First-principles data

With r2SCAN ΔSCF on r2SCAN+rVV10 geometries, we obtain for a surface Hf atom (bonded to 6 O, and to F of the adsorbate; 1.2 Å below the adsorbate-free surface's top heavy atom; one of 3 alike) beside reacted MoF6 (split into F5Mo (on Hf and O) and F (on Hf)) on pristine ($\bar{1}$11) facet of m-HfO$_{2}$ (adsorbed at a surface density of 0.76 × 10¹⁴ per cm²) (remark: its lab check passed, but had no case like this; other products may be lower; less sure for a transition metal in a compound) a core-level Hf 4f7/2 binding-energy shift (relative to the substrate's own line) of 0.06 eV, an initial-state part of the Hf 4f7/2 shift (relative to the substrate's own line) of -0.07 eV and a final-state (screening) part of the Hf 4f7/2 shift (relative to the substrate's own line) of 0.13 eV.